First-principles data

Compound; Space group; Theory; Remark; Energy of mixing from HfCl4 and ZrCl4 in the P2/c structure [meV/atom]
ordered Hf0.5Zr0.5Cl4; P2; r2SCAN; doubtful: it includes the strain energy of another functional's geometry; -0.053